Li2PdF4 in P2_1/c by r²SCAN -> mass per unit volume 3.79 g cm⁻³, energy relative to competing phases 59 meV atom⁻¹, cohesive energy (E_coh) 3.90 eV per atom
NiCrF6 in R-3 by r2SCAN+U -> mass per unit volume 3.99 g cm⁻³, energy relative to competing phases -33 meV atom⁻¹
NaBa2ZrN3 in P4/nmm by r²SCAN -> mass per unit volume 5.40 g cm⁻³, energy relative to competing phases 142 meV atom⁻¹, cohesive energy (E_coh) 4.52 eV per atom
SiH3Cl in Cmc2_1 by optB86b-vdW -> mass per unit volume 1.33 g cm⁻³, energy relative to competing phases 17 meV atom⁻¹
Sr2Cu3O5 in Cmmm by r2SCAN+rVV10 -> mass per unit volume 5.46 g cm⁻³, energy relative to competing phases 32 meV atom⁻¹, cohesive energy (E_coh) 4.77 eV per atom
Cs5GdO3Te in Cm by GGA-PBE -> mass per unit volume 4.28 g cm⁻³, energy relative to competing phases 81 meV atom⁻¹, cohesive energy (E_coh) 3.46 eV per atom
CeTa2B2N2 in R-3m by GGA-PBE -> mass per unit volume 11.69 g cm⁻³, energy relative to competing phases 128 meV atom⁻¹, cohesive energy (E_coh) 7.26 eV per atom, electronic density of states at the Fermi level N(EF) 0.53 per eV per atom
LaSc(BO3)2 in R-3c by GGA-PBE -> mass per unit volume 4.15 g cm⁻³, cohesive energy (E_coh) 7.01 eV per atom
NbTcAl in Cmcm by r²SCAN -> mass per unit volume 7.70 g cm⁻³, energy relative to competing phases 83 meV atom⁻¹, cohesive energy (E_coh) 5.81 eV per atom, electronic density of states at the Fermi level N(EF) 0.79 per eV per atom
Pb2MgIrO6 in C2/m by r²SCAN -> mass per unit volume 9.68 g cm⁻³, energy relative to competing phases 45 meV atom⁻¹, cohesive energy (E_coh) 4.59 eV per atom, electronic density of states at the Fermi level N(EF) 0.06 per eV per atom
AgLaS in P4/nmm by r²SCAN -> mass per unit volume 6.33 g cm⁻³, energy relative to competing phases 194 meV atom⁻¹, cohesive energy (E_coh) 4.68 eV per atom, electronic density of states at the Fermi level N(EF) 0.33 per eV per atom
NiPCl8 in F-43m by r2SCAN+rVV10 -> mass per unit volume 2.29 g cm⁻³, energy relative to competing phases 64 meV atom⁻¹, cohesive energy (E_coh) 2.69 eV per atom
Mn2VO6 in P2_1 by r2SCAN+U -> mass per unit volume 4.99 g cm⁻³, energy relative to competing phases 20 meV atom⁻¹, electronic density of states at the Fermi level N(EF) 0.01 per eV per atom
CsMo3O9 in C2/m by r2SCAN+rVV10 -> mass per unit volume 4.84 g cm⁻³, energy relative to competing phases 8 meV atom⁻¹, cohesive energy (E_coh) 5.61 eV per atom
Rh2PdSi in Pnma by GGA-PBE -> mass per unit volume 10.09 g cm⁻³, energy relative to competing phases 49 meV atom⁻¹, cohesive energy (E_coh) 5.44 eV per atom, electronic density of states at the Fermi level N(EF) 0.71 per eV per atom
BiCdSe2Br in C2/m by r2SCAN+rVV10 -> mass per unit volume 6.82 g cm⁻³, energy relative to competing phases -5 meV atom⁻¹, cohesive energy (E_coh) 2.84 eV per atom